{"compound": "CMn2Zn(11-20) surface", "space_group": "No. 160", "system": "5.6 Å film", "method": "PBEsol+DMFT", "largest long-lived d-shell local moment in the paramagnetic state [Bohr magnetons]": 2.916, "largest equal-time local magnetic moment of any d shell [Bohr magnetons]": 3.193}
{"compound": "CoO6PbRu", "space_group": "No. 149", "system": "neutral interstitial He, 27-atom cell", "method": "PBEsol+DMFT", "largest long-lived d-shell local moment in the paramagnetic state [Bohr magnetons]": 1.094, "largest equal-time local magnetic moment of any d shell [Bohr magnetons]": 1.944}
{"compound": "Cr2MoVN4", "space_group": "P-6m2", "system": "Al substituting for Cr, 12.5% Al", "method": "PBEsol+DMFT", "largest long-lived d-shell local moment in the paramagnetic state [Bohr magnetons]": 2.258, "largest equal-time local magnetic moment of any d shell [Bohr magnetons]": 2.667}
{"compound": "AsAuC2Mn4", "space_group": "No. 187", "method": "PBEsol+DMFT", "largest long-lived d-shell local moment in the paramagnetic state [Bohr magnetons]": 2.462, "largest equal-time local magnetic moment of any d shell [Bohr magnetons]": 2.922}
{"compound": "cubic Mn2RuSn", "space_group": "No. 216", "system": "Ga incorporated on the Sn sublattice, 1 in 8", "method": "PBEsol+DMFT", "largest long-lived d-shell local moment in the paramagnetic state [Bohr magnetons]": 3.728, "largest equal-time local magnetic moment of any d shell [Bohr magnetons]": 3.859}
{"compound": "Al2Ga2Mn3(100) surface", "space_group": "No. 12", "system": "4.0 Å film", "method": "PBEsol+DMFT", "largest long-lived d-shell local moment in the paramagnetic state [Bohr magnetons]": 3.507, "largest equal-time local magnetic moment of any d shell [Bohr magnetons]": 3.647}
{"compound": "FLiNiO4S", "space_group": "No. 2", "method": "PBEsol+DMFT", "largest long-lived d-shell local moment in the paramagnetic state [Bohr magnetons]": 1.899, "largest equal-time local magnetic moment of any d shell [Bohr magnetons]": 1.926}
{"compound": "KFeGaH6", "space_group": "C2", "method": "PBEsol+DMFT", "largest long-lived d-shell local moment in the paramagnetic state [Bohr magnetons]": 0.058, "largest equal-time local magnetic moment of any d shell [Bohr magnetons]": 1.351}